Computed values

According to DFT-PBEsol, Ir₂RhCu in Pmm2, #25 has a polycrystalline Poisson's ratio ν (Hill average) of 0.294, an isotropic aggregate VP of 5.370 km/s, a polycrystalline shear wave velocity of 2.900 km/s and a Debye characteristic temperature from elastic data of 406.3 K.